Computed values

Zr2GeSi3N8 in C2/m, monoclinic was studied in PBE (remark: doubtful: the cell and its end members may not have kept one structure), where its alloy formation enthalpy from the R-3m parent compounds Ge3Si3N8 and Zr3Si3N8 equals 62.54 meV atom⁻¹.
Within PBE, ZrGe2Si3N8 in C2/m, monoclinic (remark: doubtful: the cell and its end members may not have kept one structure) is found to have an alloy formation enthalpy from the R-3m parent compounds Ge3Si3N8 and Zr3Si3N8 of 62.79 meV atom⁻¹.